Computed values

At the r²SCAN level, Cr2CaAs2 [No. 139] shows a field gradient Vzz (Ca) of -0.72 ×10²¹ V/m², a field gradient's asymmetry (Ca) of 0.00, a quadrupole coupling size (Ca) of 0.712 MHz, a highest NQR line (Ca) of 0.153 MHz, a field gradient Vzz (Cr) of 2.33 ×10²¹ V/m² and a field gradient's asymmetry (Cr) of 0.00.
At the r2SCAN+rVV10 shifted to the HSE06 gap level, ZnSr2Sb2 [No. 36] shows a refractive index at 589 nm (along a) of 4.06, a refractive index at 589 nm (along b) of 3.75 and a refractive index at 589 nm (along c) of 3.85.